Calculated properties

Substitutional Sb on the Te site in InGaSTe [P-6m2] (1 in 8) was studied in TPSSh (remark: doubtful), where its total magnetic moment per cell equals 0.001 μB and its highest spin magnetic moment among all atomic sites equals 0.001 μB.

The (101) facet of Hf5TaFe4 [P4/mmm] (9.2 Å film) was studied in r2SCAN, where its surface energy γ equals 2.85 J/m².

A neutral H vacancy defect in Ca2AsH [Cmcm] (32-atom cell) was studied in DD-RSH-CAM, where its theoretical widest DOS gap near the Fermi level EF equals 0.964 eV, its theoretical energy gap between occupied and unoccupied states equals 0.964 eV, its total magnetic moment per cell equals 1 μB and its highest spin magnetic moment among all atomic sites equals 0.033 μB.

Cu2SiS3 [Fdd2] was studied in MACE-MPA-0 (machine-learned potential), where its formation energy per atom equals -0.45 eV/atom.

Within r2SCAN, substitutional W on the Ta site (next to 6 Nb and 2 Ta) in Ta3Nb13 [Amm2] (1 in 6) is found to have a ΔE_sub of -0.12 eV.

Within vdW-DF2, the (001) surface of Au6CuAl2 [Fmmm] (18.6 Å film) is found to have an electron work function of 4.66 eV.

The (10-10) facet of Fe3Al2Ge [P63/mmc] (12.6 Å film) was studied in r2SCAN, where its magnetization M equals 1.06 μB/atom.

Within PBEsol, a neutral Zr vacancy defect (next to 12 Cr and 4 Zr) in Zr3Cr8Al [P3m1] (36-atom cell) is found to have an electronic DOS in a window of about ±0.4 eV centered on the Fermi energy of 1.120 states/eV per atom.

AuCu6Sn5 [P-6m2] was studied in r2SCAN, where its lattice constant a equals 4.092 angstrom and its unit-cell parameter c equals 15.06 angstrom.

Mg3YCu3 [P63/m] was studied in LDA, where its theoretical energy band gap equals 0.00 eV.

Ta substituting for In (6-fold site) in Ni2In3 [P-3m1] (1 in 18) was studied in SCAN+rVV10, where its electronic DOS in a window of about ±0.4 eV centered on the Fermi energy equals 0.359 states/eV per atom.

Within HSE06, a neutral O vacancy defect (site 4 of 5) in La2BiO5 [C2] (32-atom cell, from the pure elements) (remark: doubtful: a reported test of magnetic order or of stability may not show what is said of it) is found to have an E_f of 0.68 eV.

Substitutional Bi on the Se site (site 1 of 3) in Pt5S5Se3Te2 [P3m1] (1 in 9) was studied in MS-PBEl (remark: doubtful: it includes the strain energy of another functional's geometry), where its ΔE_sub equals 0.78 eV.

Within PBEsol, the (101) facet of SrMgZn [P4/nmm] (7.9 Å film) is found to have an electronic DOS in a window of about ±0.2 eV centered on the Fermi energy of 0.841 states/eV per atom.

The (311) facet of L12-ordered Au3Cu (3.6 Å film) was studied in r2SCAN, where its surface energy γ equals 1.05 J/m².

Within HSE06, the (11-20) surface of TiZnGa [P-6m2] (8.4 Å film) is found to have an electronic DOS in a window of about ±0.2 eV centered on the Fermi energy of 0.455 states/eV per atom.

Within HSE06, ScTiAg4 [P4/mmm] is found to have an electronic DOS in a window of about ±0.2 eV centered on the Fermi energy of 0.290 states/eV per atom, a spin polarization near EF of 1.98 % and a highest spin magnetic moment among all atomic sites of 0.954 μB.

Within PBEsol, the (100) facet of SrPd2Au4 [I4/mmm] (7.0 Å film) (remark: doubtful) is found to have an electronic DOS in a window of about ±0.2 eV centered on the Fermi energy of 0.359 states/eV per atom.

Ru2NiAgAl6 [Amm2] was studied in r2SCAN, where its lattice constant a equals 4.419 angstrom, its b-axis lattice constant equals 4.424 angstrom and its unit-cell parameter c equals 14.15 angstrom.

Substitutional Ta on the Nb site (site 1 of 2) in HfNb3C4 [Cmmm] (1 in 12) was studied in LDA, where its electronic DOS in a window of about ±0.4 eV centered on the Fermi energy equals 0.332 states/eV per atom.

Within r2SCAN, a neutral Ru-on-Ga antisite in MnRuNiGa [F-43m] (32-atom cell, from the pure elements) is found to have an E_f of 2.20 eV.

Within PBEsol+DMFT, Ti2CrCo [Fm-3m] is found to have a largest lasting magnetic moment of any d shell in the paramagnetic regime of 0.651 μB and a largest instantaneous d-shell moment m_inst of 2.006 μB.

V3SiC [Pnma] was studied in vdW-DF3-opt2, where its electronic DOS in a window of about ±0.4 eV centered on the Fermi energy equals 0.639 states/eV per atom.

Neutral interstitial Sb in LaPt3Sb [I4mm] (25-atom cell) was studied in rev-vdW-DF2, where its electronic DOS in a window of about ±0.4 eV centered on the Fermi energy equals 0.481 states/eV per atom.